CoMnSb3 in Cmmm / rev-vdW-DF2 / magnetic moment: 0.64 μB per atom